DFT results

Task: estimate the GGA-PBEsol result for Mg2TiAl (P4/mmm).
Answer: min. optical phonon freq. at Γ (imag. as negative) 221.4 cm-1, ρph(300 K) in the ab plane 12.67 μΩ·cm, c-axis ρe-ph at room temperature 19.45 μΩ·cm, electron-phonon coupling parameter 0.152 and electron MFP at room temperature 11.83 nm

Task: estimate the r2SCAN meta-GGA result for Mo2NiAl3 (R-3m).
Answer: calculated Eg 0.0 eV

Task: estimate the LAK result for LaScAsTe (R3m).
Answer: volume 28 A^3/atom

Q: What does HSE06 hybrid DFT give for Ta3FeRh2 (P4/mmm)?
A: The bulk modulus K is 258 GPa.

Q: What does r2SCAN meta-GGA give for Ba4Ag3AuAs2P2 (Imm2)?
A: The volume is 27 A^3/atom.

Q: What does DFT-LDA give for GaAl6P7 (I-4m2)?
A: The volume is 20 A^3/atom.

Task: estimate the BEEF-vdW result for CaAu2InS4 (I-42m).
Answer: volume 23 A^3/atom

Task: estimate the DD-r2SCANH result for LiNbO3-type ZnSnO3 (R3c).
Answer: calculated Eg 4.1 eV
In the lab, it shows a band gap of 3.4 eV.

Q: What does rVV10 give for HfTiS2Se2 (P1)?
A: The maximum zone-centre phonon frequency ω_max of the modelled cell is 318.0 cm-1.

Task: estimate the r2SCAN meta-GGA result for Al2B3As3Sb2 (Imm2) (at 16 GPa).
Answer: min. optical phonon freq. at Γ (imag. as negative) 42.07 cm-1

Q: What does MACE-MPA-0 (machine-learned potential) give for HfNi5 (Cmmm) (on the lattice of HfPd5) (remark: without LO-TO splitting)?
A: The ω_max(Γ) is 124 cm-1.

Q: What does rVV10 give for GePTe3 (R-3) (+3% biaxial strain in the (0001) plane)?
A: The volume is 32 A^3/atom.

Task: estimate the PBEsol+DMFT result for YCo4Ga (F-43m) (-3% uniaxial strain along [001]).
Answer: largest long-lived d-shell local moment in the paramagnetic state 0.657 μB, max. instantaneous d moment 1.555 μB and quasiparticle mass renormalisation 2.135

Task: estimate the GGA-PBEsol result for ordered Sn0.1Ge0.3Si0.6 (Imm2) (-3% biaxial strain in the (100) plane).
Answer: volume 21 A^3/atom

Task: estimate the GGA-PBEsol result for ordered YSc0.5Ga0.5N2 (Pmmm).
Answer: S-wave velocity of the polycrystalline material 4.363 km s⁻¹ and ΘD (elastic) 619.4 K

Task: estimate the r2SCAN+D4+SOC result for Fr2NaInF6 (Fm-3m).
Answer: hole conductivity effective mass (directional harmonic mean) 1.343 m₀